First-principles data

We ran r2SCAN + SOC on free holes in CaCdGe (P-62m) (remark: The undoped crystal's own electrons and holes change the coefficient by 10 μV/K or more up to 10²⁰ per cm³ at 300 K, up to 10²⁰ at 600 K and up to 10²⁰ at 900 K, and the second set's often at heavier doping and lower temperature too. Those values, of which some even have their sign reversed, hang on the overlap, and on giving electrons and holes the same relaxation time. r2SCAN can close a real gap. HSE06 gives these bands no gap) and found that its thermoelectric power (TEP) at 600 K with doping of 1e+18 per cubic centimetre is -65 uV/K, its thermoelectric power (TEP) at 600 K with doping of 1e+19 per cubic centimetre is -61 uV/K, its thermoelectric power (TEP) at 600 K with doping of 1e+20 per cubic centimetre is -19 uV/K and its thermoelectric power (TEP) at 600 K with doping of 1e+21 per cubic centimetre is 42 uV/K. When electrons in the conduction band of Ge4TeSe3 (Pmn2_1) is calculated with HSE06 + SOC, the thermoelectric power (TEP) at 600 K with doping of 1e+18 per cubic centimetre is -571 uV/K, the thermoelectric power (TEP) at 600 K with doping of 1e+19 per cubic centimetre is -376 uV/K, the thermoelectric power (TEP) at 600 K with doping of 1e+20 per cubic centimetre is -196 uV/K and the thermoelectric power (TEP) at 600 K with doping of 1e+21 per cubic centimetre is -89 uV/K. We ran r2SCAN + SOC on holes in K2PdBr4 (P4/mmm) (remark: The undoped crystal's own electrons and holes change the coefficient by 10 μV/K or more up to 10¹⁸ per cm³ at 900 K, and the second set's often at heavier doping and lower temperature too. Those values hang on the gap, and on giving electrons and holes the same relaxation time. r2SCAN usually makes a gap too narrow. HSE06 gives these bands a gap of 2.42 eV) and found that its thermoelectric power (TEP) at 600 K with doping of 1e+18 per cubic centimetre is 782 uV/K, its thermoelectric power (TEP) at 600 K with doping of 1e+19 per cubic centimetre is 583 uV/K, its thermoelectric power (TEP) at 600 K with doping of 1e+20 per cubic centimetre is 385 uV/K and its thermoelectric power (TEP) at 600 K with doping of 1e+21 per cubic centimetre is 192 uV/K. When electrons in the conduction band of Ba9Ge4O (I4/m) is calculated with r2SCAN + SOC (remark: The undoped crystal's own electrons and holes change the coefficient by 10 μV/K or more up to 10¹⁹ per cm³ at 600 K and up to 10²⁰ at 900 K, and the second set's often at heavier doping and lower temperature too. Those values hang on the gap, and on giving electrons and holes the same relaxation time. r2SCAN usually makes a gap too narrow. HSE06 gives these bands a gap of 0.39 eV), the thermoelectric power (TEP) at 600 K with doping of 1e+18 per cubic centimetre is -234 uV/K, the thermoelectric power (TEP) at 600 K with doping of 1e+19 per cubic centimetre is -297 uV/K, the thermoelectric power (TEP) at 600 K with doping of 1e+20 per cubic centimetre is -178 uV/K and the thermoelectric power (TEP) at 600 K with doping of 1e+21 per cubic centimetre is -59 uV/K. When electrons in the conduction band of Pd5InAs (P4/mmm) is calculated with r2SCAN + SOC (remark: The undoped crystal's own electrons and holes change the coefficient by 10 μV/K or more up to 10²¹ per cm³ at 300 K, up to 10²¹ at 600 K and up to 10²¹ at 900 K, and the second set's often at heavier doping and lower temperature too. Those values hang on the overlap, and on giving electrons and holes the same relaxation time. r2SCAN can close a real gap), the thermoelectric power (TEP) at 600 K with doping of 1e+18 per cubic centimetre is -1 uV/K, the thermoelectric power (TEP) at 600 K with doping of 1e+19 per cubic centimetre is -1 uV/K, the thermoelectric power (TEP) at 600 K with doping of 1e+20 per cubic centimetre is -1 uV/K and the thermoelectric power (TEP) at 600 K with doping of 1e+21 per cubic centimetre is -6 uV/K. When holes in Sn4SeS3 (Pm) is calculated with r2SCAN + SOC (remark: The undoped crystal's own electrons and holes change the coefficient by 10 μV/K or more up to 10¹⁸ per cm³ at 900 K, and the second set's often at heavier doping and lower temperature too. Those values hang on the gap, and on giving electrons and holes the same relaxation time. r2SCAN usually makes a gap too narrow. HSE06 gives these bands a gap of 0.99 eV), the thermoelectric power (TEP) at 600 K with doping of 1e+18 per cubic centimetre is 552 uV/K, the thermoelectric power (TEP) at 600 K with doping of 1e+19 per cubic centimetre is 354 uV/K, the thermoelectric power (TEP) at 600 K with doping of 1e+20 per cubic centimetre is 158 uV/K and the thermoelectric power (TEP) at 600 K with doping of 1e+21 per cubic centimetre is 69 uV/K. We ran HSE06 + SOC on free holes in BaGeTeO6 (P-6c2) and found that its thermoelectric power (TEP) at 600 K with doping of 1e+18 per cubic centimetre is 773 uV/K, its thermoelectric power (TEP) at 600 K with doping of 1e+19 per cubic centimetre is 574 uV/K, its thermoelectric power (TEP) at 600 K with doping of 1e+20 per cubic centimetre is 378 uV/K and its thermoelectric power (TEP) at 600 K with doping of 1e+21 per cubic centimetre is 192 uV/K. We ran HSE06 + SOC on free holes in RbZnBP2O8 (P-1) (remark: The holes are so heavy that they may hop rather than move in bands, which the calculation assumes) and found that its thermoelectric power (TEP) at 600 K with doping of 1e+18 per cubic centimetre is 852 uV/K, its thermoelectric power (TEP) at 600 K with doping of 1e+19 per cubic centimetre is 654 uV/K, its thermoelectric power (TEP) at 600 K with doping of 1e+20 per cubic centimetre is 456 uV/K and its thermoelectric power (TEP) at 600 K with doping of 1e+21 per cubic centimetre is 259 uV/K.